First-principles data

Compound	Symmetry	Case	Functional	Remark	Result	experimental value
Fe2Ag3Ge	P63/mmc	-	PBEsol	-	mass per unit volume 8.723 g/cm³; average nearest-neighbor distance ⟨d_NN⟩ 2.499 Å; unit-cell edge length a 5.379 Å; c 7.716 Å; mean Ag-site bond distance (CN = 12) 2.805 Å	-
cubic TaMo2	Fd-3m, #227	-	r2SCAN	doubtful	mass per unit volume 12.18 g/cm³	-
tetragonal W	I4/mmm, #139	-	PBEsol	-	mass per unit volume 19.05 g/cm³; average nearest-neighbor distance ⟨d_NN⟩ 2.664 Å; unit-cell edge length a 2.664 Å; c 4.516 Å; mean W-site bond distance (CN = 12) 2.848 Å	W (cubic, Im-3m): density 19.35 g/cm³ (293 K)
orthorhombic SrIrFe	Imma, #74	-	r2SCAN	-	mass per unit volume 9.879 g/cm³; average nearest-neighbor distance ⟨d_NN⟩ 2.824 Å; unit-cell edge length a 5.358 Å; lattice constant b 5.666 Å; c 7.435 Å; mean Fe-site bond distance (CN = 6) 2.689 Å	-
tetragonal Zr4CuAl	P4/mmm, #123	-	r2SCAN	-	mass per unit volume 6.295 g/cm³; average nearest-neighbor distance ⟨d_NN⟩ 2.921 Å; unit-cell edge length a 3.144 Å; c 12.16 Å; mean Zr-site bond distance (CN = 12) 3.086 Å	-
tetragonal Ru2MoNiAl4	P4mm, #99	-	r2SCAN	-	mass per unit volume 7.210 g/cm³; average nearest-neighbor distance ⟨d_NN⟩ 2.542 Å; unit-cell edge length a 2.953 Å; c 12.27 Å; mean Mo-site bond distance (CN = 14) 2.882 Å	-
tetragonal HfZrN2O	I4mm, #107	-	HSE06	-	mass per unit volume 6.006 g/cm³; average nearest-neighbor distance ⟨d_NN⟩ 2.019 Å; unit-cell edge length a 3.984 Å; c 10.93 Å; average distance from the Zr site to the atoms in its nearest-neighbour shell 1.958 Å	-
triclinic Co2PdSe4	P1, #1	P1 ordered phase	r2SCAN	-	mass per unit volume 7.325 g/cm³; average nearest-neighbor distance ⟨d_NN⟩ 2.386 Å; unit-cell edge length a 6.465 Å; lattice constant b 6.630 Å; c 7.179 Å	-
tetragonal Pd4Ag2ZnGa	P4/mmm, #123	-	r2SCAN	-	mass per unit volume 10.70 g/cm³; average nearest-neighbor distance ⟨d_NN⟩ 2.654 Å; unit-cell edge length a 4.140 Å; c 7.035 Å; mean Ga-site bond distance (CN = 12) 2.700 Å	-
monoclinic C4MnNTe5	C2/c, #15	-	rVV10	-	mass per unit volume 4.689 g/cm³; average nearest-neighbor distance ⟨d_NN⟩ 1.734 Å; unit-cell edge length a 11.53 Å; lattice constant b 7.235 Å; c 13.62 Å; conventional unit cell angle β 109.6 degrees	-
BaTiRuO6	P-31m	-	r2SCAN	-	mass per unit volume 4.775 g/cm³; average nearest-neighbor distance ⟨d_NN⟩ 2.002 Å; unit-cell edge length a 5.264 Å; c 11.08 Å	-
orthorhombic CSe2	Pbcn, #60	under 3 GPa	HSE06+D3	-	mass per unit volume 3.863 g/cm³; average nearest-neighbor distance ⟨d_NN⟩ 1.683 Å; shortest interatomic distance involving C 1.683 Å	-
orthorhombic BaIr2Ga5	Immm, #71	-	r2SCAN	-	mass per unit volume 8.762 g/cm³; average nearest-neighbor distance ⟨d_NN⟩ 2.578 Å; unit-cell edge length a 4.229 Å; lattice constant b 7.173 Å; c 10.88 Å; average distance from the Ga site to the atoms in its nearest-neighbour shell 2.519 Å	-
cubic LiNbRhIn	F-43m, #216	-	HSE06	-	mass per unit volume 8.499 g/cm³; average nearest-neighbor distance ⟨d_NN⟩ 2.721 Å; unit-cell edge length a 6.284 Å; mean In-site bond distance (CN = 8) 2.721 Å	-
orthorhombic PbCdSnS3	Imm2, #44	-	r2SCAN	-	mass per unit volume 6.167 g/cm³; average nearest-neighbor distance ⟨d_NN⟩ 2.761 Å; unit-cell edge length a 4.029 Å; lattice constant b 5.836 Å; c 12.24 Å; mean S-site bond distance (CN = 6) 2.889 Å	-
trigonal B3NP2	P3m1, #156	-	r2SCAN	-	mass per unit volume 3.064 g/cm³; average nearest-neighbor distance ⟨d_NN⟩ 1.773 Å; unit-cell edge length a 3.027 Å; c 7.404 Å	-
hexagonal Nb5Ta	P-62m, #189	-	r2SCAN	-	mass per unit volume 9.631 g/cm³; average nearest-neighbor distance ⟨d_NN⟩ 2.851 Å; unit-cell edge length a 4.959 Å; c 5.225 Å; mean Nb-site bond distance (CN = 12) 2.978 Å	-
tetragonal Hf4Ru5In	P4/mmm, #123	-	r2SCAN	-	mass per unit volume 13.21 g/cm³; average nearest-neighbor distance ⟨d_NN⟩ 2.763 Å; unit-cell edge length a 3.233 Å; c 16.05 Å; mean In-site bond distance (CN = 14) 2.985 Å	-
orthorhombic AlSF	Amm2, #38	-	HSE06+D3	-	mass per unit volume 2.159 g/cm³; average nearest-neighbor distance ⟨d_NN⟩ 1.824 Å; unit-cell edge length a 3.536 Å; c 5.772 Å; average distance from the Al site to the atoms in its nearest-neighbour shell 1.655 Å	-
trigonal Co3Zn2Sn	P-3m1, #164	-	r2SCAN	-	mass per unit volume 9.405 g/cm³; average nearest-neighbor distance ⟨d_NN⟩ 2.473 Å; unit-cell edge length a 4.132 Å; c 5.091 Å; mean Sn-site bond distance (CN = 8) 2.538 Å	-
tetragonal Mo2CrNiN	P4/mmm, #123	-	PBEsol	-	mass per unit volume 8.748 g/cm³; average nearest-neighbor distance ⟨d_NN⟩ 2.095 Å; unit-cell edge length a 4.021 Å; c 3.718 Å; mean Ni-site bond distance (CN = 12) 2.773 Å	-
BaCdNH	P63mc	-	r2SCAN	-	mass per unit volume 5.804 g/cm³; average nearest-neighbor distance ⟨d_NN⟩ 2.186 Å; unit-cell edge length a 3.838 Å; c 11.88 Å	-
trigonal MgZn2Se3	P-3m1, #164	-	r2SCAN	-	mass per unit volume 5.606 g/cm³; average nearest-neighbor distance ⟨d_NN⟩ 2.677 Å; unit-cell edge length a 3.797 Å; c 18.60 Å; mean Se-site bond distance (CN = 6) 2.685 Å	-
SnGaSiN3	Cc	-	r2SCAN	-	mass per unit volume 5.599 g/cm³; average nearest-neighbor distance ⟨d_NN⟩ 1.869 Å; unit-cell edge length a 10.03 Å; lattice constant b 5.970 Å; c 5.129 Å; conventional unit cell angle β 92.38 degrees	-